Simulation summary

Formula  System  Functional  Remark  Mean length of the stretching bonds [Å]
β-Si3N4(0001) functionalized with NH2 at 6.0/nm² and NH at 6.0/nm²  band of the C-C stretch of CH bonded to two C and Hf (the lower in wavenumber of 2 such; one mode per cell) at the reacting site after the step N-H* + HfCp(NMe2)3 → N-Hf(C5H5)(NMe2)2* + HNMe2, slab model with a cell area of 1.5 nm²  rev-vdW-DF2  the product may have lower forms  1.420
Q³ α-cristobalite SiO2(101) surface (4.9 SiOH nm⁻²)  band of the Hf-S stretch of SH bonded to Hf (mixed with the torsion of SH bonded to Hf; one mode per cell) at the reacting site after the step O-HfBr3* + H2S → O-HfBr2(SH)* + HBr (earlier: HfBr4 binds at O-H and loses Br as HBr), slab model with a cell area of 1.6 nm²  HSE06-D3(BJ)  the product may have lower forms  2.467
clean Cu(111)  band of the C-O stretch of CO bonded to three Cu (one mode per cell) at the reacting site after the step Mo(CO)6 → Mo(CO)5* + CO*, slab model with a cell area of 0.9 nm²  rev-vdW-DF2  the product may have lower forms  1.174
clean Al(111)  band of the antisymmetric Al-N stretch of N bonded to two Al and two C (mixed with the skeletal bend at N bonded to two Al and two C; one mode per cell) at the reacting site after the step SiMe3* → SiMe2* + Me* (earlier: SiMe3(NMe2) dissociates at its bond to NMe2), slab model with a cell area of 1.1 nm²  GGA-PBEsol  the product may have lower forms  2.008